According to mBEEF, the Ta-Nb-V compound Ta$_{3}$NbV [C2/m] (remark: doubtful: it includes the strain energy of another functional's geometry) has an enthalpy of formation of 0.04 eV atom⁻¹.
According to HSE06@PBE, the (10$\bar{1}$0) Al$_{2}$GaB$_{3}$N$_{6}$ surface [P31m] (film thickness 8.6 Å) has a calculated bandgap of 3.91 eV.
At the DFT-r2SCAN level, B2TeSeS2 [P-1] shows a directionally averaged hole effective mass (harmonic mean) of 0.773 m_0.
According to r2SCAN+SOC, the platinum aluminum silicide Pt$_{6}$Al$_{8}$Si [R$\bar{3}$] has a mean atomic volume of 15.8 Å³ per atom.
According to DFT-r2SCAN, the Nb-Ni-Al compound NbNi$_{2}$Al$_{3}$ [P4/mmm] has a mean density of states in a window of roughly ±0.2 eV centred on E$_{F}$ of 0.386 states/eV per atom.
According to DFT-HSE06, the (110) surface of Mn-Cu-Al compound MnCu$_{3}$Al$_{4}$ [P4/mmm] (film thickness 6.2 Å) has a work function Φ of 4.46 eV.
At the PET-OMat-S (machine-learned potential) level, the Mn-Fe compound Mn$_{2}$Fe$_{3}$ [C2/m] shows a softest optical mode frequency at q = 0 (negative if unstable) of 137.1 1/cm.
At the DFT-r2SCAN level, Ti3TaPt2Al6 [Imm2] shows a lattice parameter a of 3.915 angstrom, a cell length b of 3.956 angstrom and a cell length c of 24.18 angstrom.
According to DFT-PBEsol, a neutral missing phosphorus atom (v$_\text{P}$) in a sheet of ZrP$_{2}$O$_{6}$F$_{2}$ (33-atom supercell) has a CBM depth below vacuum of 6.10 eV.
At the DFT-HSE06 level, a neutral missing titanium atom (v$_\text{Ti}$) in C49 titanium disilicide (Ti-rich case, periodic cell with 30 atoms) (remark: doubtful: it includes the strain energy of another functional's geometry) shows a formation enthalpy of 3.15 eV.
At the DFT-PBEsol level, the (001) surface of cobalt silicide Co$_{3}$Si [Cmcm] (film thickness 3.6 Å) shows a magnetic moment per atom of 0.98 Bohr magnetons per atom.
At the DFT-PBEsol level, the (11$\bar{2}$0) surface of Ni-Au-Cu-Sn compound Ni$_{2}$Au$_{3}$CuSn$_{6}$ [P$\bar{3}$1m] (film thickness 10.7 Å) shows a work function Φ of 4.40 eV.